{"compound": "wurtzite Si₀.₅Ge₀.₅", "system": "-1.2% biaxial strain in the (11-20) plane", "method": "LAK", "energy relative to the unstrained structure [meV per atom]": 3.918, "⟨σ∥⟩ (tension positive) [GPa]": -2.509}
{"compound": "SnHfS₂Se₂", "system": "sheet, -2% uniaxial strain in its plane, at right angles to a shortest lattice vector", "method": "DFT-PBEsol", "theoretical Eg [eV]": 0.0}
{"compound": "γ-titanium monohydride", "space_group": "P4₂/mmc, No. 131", "system": "+2.4% biaxial strain in the (001) plane, other dimensions held", "method": "DFT (r2SCAN)", "lowest optical phonon frequency at Γ (imaginary shown as negative) [cm⁻¹]": 197.1}
{"compound": "ordered CdSe₀.₂₅Te₀.₇₅", "space_group": "P3m1, No. 156", "system": "-1% biaxial strain in the (0001) plane", "method": "bond-order (force field)", "lowest optical phonon frequency at Γ (imaginary shown as negative) [cm⁻¹]": 33.65}